crystal & space group & method & shear modulus [GPa] & Young's modulus [GPa] \\
\hline
BiSc(BO3)2 & R-3 & DFT-r2SCAN & 64 & 168 \\
Cs2(NO2)(NO3) & Ima2 & DFT-r2SCAN & 8 & 22 \\